DFT results

We ran transition-state theory on optB88-vdW//r²SCAN+rVV10 on bis(tert-butylimido)bis(dimethylamido)molybdenum adsorbed on a full inhibitor layer of acetylacetone (enol) (bound by Hacac + NH2* → C5H7O2* + NH3; 3.4 per nm²), less one molecule per cell, on amorphous Si3N4 with 4.3 NH2 and 4.3 NH per nm² (1.16 nm² cell) (remark: not checked against measurements; crowded by its periodic images; one patch of a glass that a learned potential made; the slab has a lower form; with estimated vibrations) and found that its activation energy of non-dissociative desorption at 250 °C (Arrhenius) is 1.10 eV, its log10 of the molecular desorption rate constant in s⁻¹ at 150 °C is 6.6, its log10 of the molecular desorption rate constant in s⁻¹ at 250 °C is 9.1 and its log10 of the molecular desorption rate constant in s⁻¹ at 350 °C is 10.8.
We ran DD-PBE0 on N_O in amorphous In-Ga-Zn-O (In:Ga:Zn = 4:2:3) (at an O site originally bonded to Ga at 1.89 Å, Ga at 1.92 Å, In at 2.29 Å, In at 2.30 Å) (remark: a learned potential made the glass; not checked against measurements, and a related check on crystals missed; one site in one model) and found that its reaction energy E_r for occupying the vacant O site from ½N2 (charge state going from 0 to -1, electron chemical potential at the CBM, negative if downhill) is -0.84 eV and its reaction energy E_r for occupying the vacant O site from ½N2 (charge state going from +2 to -1, electron chemical potential at the CBM, negative if downhill) is -0.59 eV.
We ran RPBE on a 5-atom Pd cluster on clean beta-phase Mo2N(001) (unreacted with the surface) (remark: the same calculation in r2SCAN+rVV10 missed its lab check) and found that its energy of the heaped or upright form less the flat-lying form is 1.95 eV.
When the aqueous reaction NH3 + Si(OH)3(N(SiH3)2) → Si(OH)3(NH2) + SiH3(NHSiH3) (undissociated molecules at 1 mol/L in pure water, no explicit solvent) is calculated with PBE0-D3(BJ)/SMD//B3LYP-D4 (remark: checked against only a few measurements), the Gibbs free energy of reaction at 25 °C is 5.0 kJ mol⁻¹.
We ran transition-state theory on r²SCAN+rVV10 on the reaction [C2H3O2]* + Hf(NMe2)4 → NMe2* + [C2H3O2]Hf(NMe2)3* (Hf(NMe2)4 = tetrakis(dimethylamido)hafnium) at a full inhibitor layer of acetic acid (bound by AcOH + OH* → C2H3O2* + H2O; 4.1 per nm²), less one molecule per cell, on a-TiO2 with an OH site density of 4.1 sites/nm² (1.46 nm² cell, gas at 10 Pa) (remark: not checked against measurements; one patch of a glass that a learned potential made; other bonds change too; the product can fall back, so it assumes a further step that takes 1 s; with estimated vibrations) and found that its log₁₀ of the net reaction rate per surface site (s⁻¹) at 150 °C, side reactions ignored is -2.5, its log₁₀ of the net reaction rate per surface site (s⁻¹) at 250 °C, side reactions ignored is -5.7 and its log₁₀ of the net reaction rate per surface site (s⁻¹) at 350 °C, side reactions ignored is -7.8.
We ran r²SCAN on r²SCAN+rVV10 geometries on a Cl atom (in Al2Cl5; bonded to 2 Al) of reacted Al2Cl6 (split into Al2Cl5 (on Cu) and Cl (on Cu)) on bare (111)-oriented copper surface (coverage 1.14 per nm²) (remark: other products may be lower) and found that its net Bader charge of the chlorine atom in the ground state is -0.84 e, its net Bader charge of the core-ionized chlorine atom, core-hole charge included is -0.12 e and its increase in the adsorbate's Bader electron population with the core hole (an overestimate of the charge transfer) is 0.87.
We ran DD-PBE0 + transition-state theory with r²SCAN prefactors on interstitial H in amorphous In-Ga-Zn oxide (In:Ga:Zn = 1:3:6) (154-atom sample no. 2) (remark: a learned potential made the glass; the activation energy is too high, to judge by measurements) and found that its E_a(D) of the defect (q = +1, 100–400 °C) is 1.29 eV and its log₁₀(D₀ / cm² s⁻¹) for charge state +1, 100–400 °C is -0.6.
When the reaction CCC* → C2* + C* on Si-terminated PtSi(011) (axes b < a < c) is calculated with harmonic transition-state theory on optB88-vdW//rev-vdW-DF2 (remark: the same calculation in rev-vdW-DF2 missed its lab check on barriers; the surface itself rearranges; the barrier may be too low, as DFT didn't follow the whole path), the log10 of the forward rate constant in s⁻¹ at 200 °C is -13.9, the log10 of the forward rate constant in s⁻¹ at 300 °C is -9.1 and the log10 of the forward rate constant in s⁻¹ at 400 °C is -5.7.
When the reaction MgCl* + F* + HCl(g) → MgCl2* + HF(g) at a top Mg atom (originally bonded to 5 F) on (110) MgF2 surface (1.58 nm² cell) is calculated with HSE06-D3(BJ)//r²SCAN+rVV10 (remark: not checked against measurements; a state may be metastable), the energy of reaction for ligand uptake is 0.16 eV.
We ran optB88-vdW//rev-vdW-DF2 on SiCl2I(ads) → SiCl2(ads) + I(ads) on Si-terminated NiSi2(111) (remark: the same calculation in rev-vdW-DF2 missed its lab check) and found that its forward activation barrier from the adsorbed reactant is 0.77 eV.
When the reaction Si-F + NH3 → Si-NH2 + HF of one molecule with one Si-F bond in fluorinated silicate glass (SiOF) containing 7 at.% F (Si36F8O68 cell) (at one 1.58 Å bond picked as typical, with the attacked Si bonded to F at 1.58, O at 1.60, O at 1.61 and O at 1.61 Å, and the leaving F to 1 Si) is calculated with PBE0-D3(BJ) on r²SCAN+rVV10 geometries (remark: the glass is a bond-switching model), the calculated HOMO–LUMO gap at Γ of the initial molecule-free cell is 8.47 eV, the calculated zone-center band gap of the supercell with the intact molecule next to the reaction site is 6.62 eV, the calculated Γ-point band gap of the cell at the transition state is 7.93 eV and the calculated product-state energy gap of the cell at the Gamma point is 6.90 eV.
We ran LDA on an antiparallel bilayer of SnS2 sliding from AbC AcB to AbC BaC stacking (under a vertical pressure of 4 GPa, sites lettered from the bottom, anions in capitals) (remark: not checked against measurements) and found that its 2D elastic tensor component C11 of one layer is 77.5 N/m and its 2D elastic tensor component C12 of one layer is 18.6 N/m.
When H_i near the m-HfO2(001)/a-SiO2 interface (0.9 Å into the amorphous SiO2 from interface 1, bonded to 1 O at charge +1, bonded to 1 Si at charge -1) is calculated with HSE06 (remark: one site in one model; the H stays a proton, with its electrons on the stack's own atoms), the total spin magnetization in charge state 0 is 1 Bohr magnetons, the minimum bond length at the H atom (H–O bond), charge state 0 is 0.996 Å, the IAO charge of the H atom, charge state 0 is 0.29 e and the Hirshfeld spin population of the most spin-polarized atom, Si, charge state 0 is 0.46 Bohr magnetons.
We ran r²SCAN ΔSCF on r²SCAN+rVV10 geometries on an N atom (in C8H19MoN2O; bonded to C and Mo; accepting an H bond from O) of the adsorbed product of the step O-Mo(NtBu)2(NMe2)* + H2O → O-Mo(NtBu)2(OH)* + HNMe2 (earlier: Mo(NtBu)2(NMe2)2 binds at O-H and loses NMe2 as HNMe2) on α-cristobalite SiO2(101) with 4.9 single silanols per nm² (coverage 0.61 per nm²) (remark: its lab check passed, but had no case like this; the product may have lower forms) and found that its N 1s core ionization energy (relative to the vacuum level of the surface with no adsorbate, calibrated using one experimental peak) is 402.93 eV.
When a Zn atom (bonded to 4 O; 2.92 Å from the defect) at an O vacancy (charge +2; the missing O was bonded to 4 Zn; nearest metals Zn at 1.7 Å, Zn at 2.1 Å, Zn at 2.9 Å, Zn at 2.9 Å and Zn at 3.0 Å) in In-Zn-O in the amorphous phase (In:Zn at. ratio 1:5) is calculated with r²SCAN (remark: such values missed their lab check; a learned potential made the glass), the C_Q (e²qQ/h) of ⁶⁷Zn is 27.6 MHz and the asymmetry η_Q of the quadrupole coupling tensor is 0.48.
We ran rev-vdW-DF2//r²SCAN+rVV10 on the reaction GeH2(g) + Cl* → GeH2Cl* (insertion in a surface bond) at a surface Si atom on Cl-covered Si(001)-2×1 (2.36 nm² cell) (remark: not checked against measurements) and found that its ΔE_ads before reaction (negative if bound) is -0.41 eV and its E(product) − E(separated reactants) is -1.59 eV.
When InGaZnO4 (R3m) with Ti on 11.1% of the In sites (1.4×10²¹ cm⁻³) (crystal with Ga and Zn in separate layers, periodic array of neutral dopants, at the undoped r2SCAN lattice, site symmetry m) is calculated with r²SCAN (remark: not checked against measurements), the total spin moment per impurity is 0.65 Bohr magnetons.
We ran HSE06 on an O vacancy near the interface of amorphous ZrO2 on amorphous Al2O3 (3.1 Å into the amorphous Al2O3 from interface 2, at a site bonded to 3 Al) (remark: one site in one model; the defect moves or rebonds away from this site; not converged with the cell's size; a lower structure may be missing; this method missed its lab check) and found that its (+2/0) charge transition level above the a-ZrO2 VBM is 4.24 eV, its (+2/0) charge transition level below the CBM of amorphous ZrO2 is 0.82 eV, its (+2/0) charge transition level above the a-Al2O3 VBM is 3.95 eV and its (+2/0) charge transition level below the CBM of amorphous Al2O3 is 1.49 eV.
When gaseous GaMe(OSiMe3) (name: methyl(trimethylsiloxo)gallium) is calculated with binary-encounter-Bethe (BEB) theory on Hartree-Fock orbitals with an ωB97M-V threshold (remark: not checked against measurements), the peak electron-impact total ionization cross section (TICS) is 19.0 Å² and the electron energy at the ionization cross section maximum is 75 eV.
When an interstitial N atom in carbon (space group Fd-3m, No. 227) (charge 0, spin 1/2, about C2v symmetry, nucleus: C with 1 N at 1.27 Å and 2 C at 1.42 Å, with the most spin) is calculated with HSE06, the ¹³C Fermi contact term a is 91.5 MHz, the ¹³C anisotropic hyperfine parameter b (A∥ = a + 2b) is 83.2 MHz, the atomic spin population (Voronoi partitioning) is 0.681 electrons, the s-orbital spin population in the atom's PAW sphere is 0.027 electrons and the integrated p spin density inside the atomic PAW sphere is 0.444 electrons.
We ran PBE0-D3(BJ)/SMD//B3LYP-D4 with 12 explicit outer waters on the half-cell reaction [Ni(OH)2(H2O)4]⁺ + H⁺ + e⁻ → [Ni(OH)(H2O)5]⁺ in water (remark: the method's mean absolute error on like measurements is 0.19 V) and found that its standard redox potential (vs. SHE) is 2.43 V.
We ran RPBE//rev-vdW-DF2 on CH3CH2OH(ad) → CH3CH2O(ad) + H(ad) on Cp/Ru(0001) (Cp precoverage 1.9 × 10¹⁴ cm⁻²) (1.59 nm² cell) (remark: any barrier to entering the layer is left out) and found that its E_TS − E(gas-phase reactant) is 0.89 eV.
We ran transition-state theory on optB88-vdW//r²SCAN+rVV10 (no better than guessing on published processes) on the initial uptake of MoCl5 after the inhibitor (dimethylamino)trimethylsilane (100 Pa; a layer with a one-molecule gap in each cell wherever it stays) on amorphous Si3N4 with 4.3 NH2 and 4.3 NH per nm² versus amorphous SiO2 with 4.1 OH per nm² (precursor at 10 Pa) (remark: r2SCAN+rVV10 missed its lab check on sticking probabilities; first steps on ideal surfaces, not a film's selectivity; one patch of a glass that a learned potential made; the slab has a lower form; this approach missed its lab check on selectivity) and found that its decadic logarithm of the uptake rate ratio r(Si3N4)/r(SiO2) at 250 °C is 5.6.
When an isolated pair of neutral Cd and Bi atoms (lowest electronic state found, relative to the separate atoms) is calculated with scalar-relativistic PBE0 (remark: not checked against measurements; lacks spin-orbit coupling, which matters here), the pair interaction energy at an interatomic distance of 1.2 Å is 146.0 eV, the pair interaction energy at an interatomic distance of 1.3 Å is 95.30 eV, the pair interaction energy at an interatomic distance of 1.4 Å is 62.23 eV, the pair interaction energy at an interatomic distance of 1.5 Å is 40.88 eV, the pair interaction energy at an interatomic distance of 1.6 Å is 26.97 eV and the pair interaction energy at an interatomic distance of 1.8 Å is 11.76 eV.